First-principles data

Within rev-vdW-DF2, InMe3 adsorbed on bare Ir(111) (coverage 0.98 per nm², reacted: split into InCH3 (on Ir) and 2 × CH3 (on Ir), 2 In-C bonds opened) is found to have a closest bonding distance of adsorbate In to surface Ir of 2.68 angstrom.